ClLi$_{4}$N [R$\bar{3}$m, No. 166] by r²SCAN => frequency of the strongest IR mode 412 1/cm, highest infrared intensity among the vibrational modes 1093 km/mol, total integrated IR intensity 2670 km/mol, highest polar LO phonon frequency 709 1/cm
Mg2ZnSnF8 [Cmmm] by r²SCAN => frequency of the strongest IR mode 162 1/cm, highest infrared intensity among the vibrational modes 827 km/mol, total integrated IR intensity 3869 km/mol, highest polar LO phonon frequency 574 1/cm
thallium fluorosilicate [Fm$\bar{3}$m, No. 225] by r²SCAN => frequency of the strongest IR mode 713 1/cm, highest infrared intensity among the vibrational modes 1585 km/mol, total integrated IR intensity 2396 km/mol, highest polar LO phonon frequency 764 1/cm
Mg$_{3}$Mn$_{4}$O$_{7}$ [Immm, No. 71] by r2SCAN+U and HSE06 => frequency of the strongest IR mode 317 1/cm, highest infrared intensity among the vibrational modes 2174 km/mol, total integrated IR intensity 9201 km/mol, highest polar LO phonon frequency 625 1/cm
CuC$_{3}$N$_{3}$H$_{4}$Br [P$\bar{1}$, No. 2] by r2SCAN+rVV10 and r2SCAN => frequency of the strongest IR mode 3216 1/cm, highest infrared intensity among the vibrational modes 146 km/mol, total integrated IR intensity 1006 km/mol, highest polar LO phonon frequency 3260 1/cm
huntite-type neodymium iron borate by r2SCAN+U and HSE06 => frequency of the strongest IR mode 1199 1/cm, highest infrared intensity among the vibrational modes 6916 km/mol, total integrated IR intensity 22532 km/mol, highest polar LO phonon frequency 1427 1/cm
AgF$_{6}$GaZn [P$\bar{3}$1c, No. 163] by r²SCAN => frequency of the strongest IR mode 370 1/cm, highest infrared intensity among the vibrational modes 702 km/mol, total integrated IR intensity 1831 km/mol, highest polar LO phonon frequency 534 1/cm
Ba$_{3}$CuO$_{6}$Pt [C2/c, No. 15] by r2SCAN and HSE06 => frequency of the strongest IR mode 438 1/cm, highest infrared intensity among the vibrational modes 1002 km/mol, total integrated IR intensity 6282 km/mol, highest polar LO phonon frequency 599 1/cm
Ba2HfMoO6 [I4/mmm] by r2SCAN+U and HSE06 => frequency of the strongest IR mode 194 1/cm, highest infrared intensity among the vibrational modes 3731 km/mol, total integrated IR intensity 13131 km/mol, highest polar LO phonon frequency 714 1/cm
MgRu2O6 [P-31m] by r2SCAN and HSE06 => frequency of the strongest IR mode 453 1/cm, highest infrared intensity among the vibrational modes 8541 km/mol, total integrated IR intensity 15605 km/mol, highest polar LO phonon frequency 739 1/cm
beta-Ge$_{2}$Hg$_{3}$K$_{2}$S$_{8}$ by r2SCAN+rVV10 and r2SCAN => frequency of the strongest IR mode 311 1/cm, highest infrared intensity among the vibrational modes 523 km/mol, total integrated IR intensity 3705 km/mol, highest polar LO phonon frequency 428 1/cm
potassium bromate [R3m, No. 160] by r²SCAN => frequency of the strongest IR mode 767 1/cm, highest infrared intensity among the vibrational modes 1099 km/mol, total integrated IR intensity 1548 km/mol, highest polar LO phonon frequency 840 1/cm
Mg$_{2}$O$_{3}$Zn [P$\bar{3}$m1, No. 164] by r²SCAN => frequency of the strongest IR mode 384 1/cm, highest infrared intensity among the vibrational modes 1544 km/mol, total integrated IR intensity 3682 km/mol, highest polar LO phonon frequency 689 1/cm
Ba$_{2}$Cu$_{2}$O$_{3}$ [C2/m, No. 12] by r²SCAN => frequency of the strongest IR mode 640 1/cm, highest infrared intensity among the vibrational modes 813 km/mol, total integrated IR intensity 2744 km/mol, highest polar LO phonon frequency 802 1/cm
LaYV2O8 [I-4m2] by r²SCAN => frequency of the strongest IR mode 778 1/cm, highest infrared intensity among the vibrational modes 5602 km/mol, total integrated IR intensity 11925 km/mol, highest polar LO phonon frequency 953 1/cm
TlC6OF5 [P-1] by r2SCAN+rVV10 and r2SCAN => frequency of the strongest IR mode 1507 1/cm, highest infrared intensity among the vibrational modes 681 km/mol, total integrated IR intensity 3538 km/mol, highest polar LO phonon frequency 1665 1/cm
IrSSi [P2$_{1}$/c, No. 14] by r²SCAN => frequency of the strongest IR mode 376 1/cm, highest infrared intensity among the vibrational modes 384 km/mol, total integrated IR intensity 1324 km/mol, highest polar LO phonon frequency 497 1/cm
brookite TiO2 [Pbca] by r²SCAN => frequency of the strongest IR mode 217 1/cm, highest infrared intensity among the vibrational modes 1589 km/mol, total integrated IR intensity 6792 km/mol, highest polar LO phonon frequency 872 1/cm
B$_{2}$FeGeO$_{6}$ [P$\bar{1}$, No. 2] by r2SCAN+U and HSE06 => frequency of the strongest IR mode 1252 1/cm, highest infrared intensity among the vibrational modes 2621 km/mol, total integrated IR intensity 8504 km/mol, highest polar LO phonon frequency 1424 1/cm
Sr5Cr3O12F [P21] by r2SCAN+U and HSE06 => frequency of the strongest IR mode 771 1/cm, highest infrared intensity among the vibrational modes 2606 km/mol, total integrated IR intensity 12669 km/mol, highest polar LO phonon frequency 909 1/cm
Co$_{2}$O$_{14}$P$_{4}$Si [C2/c, No. 15] by r2SCAN+U and HSE06 => frequency of the strongest IR mode 969 1/cm, highest infrared intensity among the vibrational modes 3000 km/mol, total integrated IR intensity 16669 km/mol, highest polar LO phonon frequency 1314 1/cm
CuSe2O5 [C2/c] by r2SCAN+rVV10 and HSE06 => frequency of the strongest IR mode 745 1/cm, highest infrared intensity among the vibrational modes 1810 km/mol, total integrated IR intensity 4045 km/mol, highest polar LO phonon frequency 892 1/cm
manganomanganic oxide [I4$_{1}$/a, No. 88] by r2SCAN+U and HSE06 => frequency of the strongest IR mode 476 1/cm, highest infrared intensity among the vibrational modes 1715 km/mol, total integrated IR intensity 4785 km/mol, highest polar LO phonon frequency 695 1/cm
ZnS2O6F2 [P-3] by r2SCAN+rVV10 and r2SCAN => frequency of the strongest IR mode 1245 1/cm, highest infrared intensity among the vibrational modes 3288 km/mol, total integrated IR intensity 5274 km/mol, highest polar LO phonon frequency 1342 1/cm